DFT results

With r²SCAN-L, we obtain for cubic Fe<sub>4</sub>Mn<sub>8</sub>In<sub>3</sub>Ga (Pm-3m) a magnetic moment per atom of 1.96 μB per atom.